First-principles data

Within transition-state theory on r2SCAN+rVV10, hexanethiol adsorbed on clean (110) surface of molybdenum (at a gas pressure of 10 Pa, in a 1.12 nm² simulation cell) is found to have a log10 of the equilibrium site occupancy (fraction of sites) by the intact molecule at 250 °C, neglecting reactions of 0.0.